First-principles data

## half-Heusler TiPdSn [F-43m]
r2SCAN meta-GGA results
volume: 20 Å^3/atom

## RuIrGa$_{2}$ [P4/mmm, tetragonal]
r2SCAN meta-GGA results
unit cell dimension a: 4.250 Å
c-axis length: 3.022 Å
ρ: 13.16 g/cc
avg. NN distance r$_{NN}$: 2.607 Å

## HgIn$_{2}$TeSe$_{3}$ [Cm, monoclinic]
AM05 results
volume: 31 Å^3/atom

## HfNb5Pd2 [Immm]
SCAN+rVV10 results
remark: doubtful: it includes the strain energy of another functional's geometry
enthalpy of mixing ΔH$_{mix}$ from the Cmmm end members Nb$_{3}$Pd and Hf$_{3}$Pd: 78.49 meV/atom

## InAl2As3 [Imm2]
HSE06 hybrid DFT results
calculated VBM–CBM gap: 1.9 eV

## InGaO$_{3}$ [R3c, rhombohedral], +1.5% biaxial strain in the (0001) plane, other dimensions held
HSE06 hybrid DFT results
calculated VBM–CBM gap: 3.1 eV
lab value: unstrained InGaO3 (β-Ga2O3 type, C2/m): band gap 3.3 eV (approximate)

## CsKPtH$_{2}$ [R3m, rhombohedral]
MS2 results
calculated VBM–CBM gap: 2.4 eV

## VPdSi [P6$_{3}$/mmc, hexagonal]
DFT (PBEsol) results
volume: 13 Å^3/atom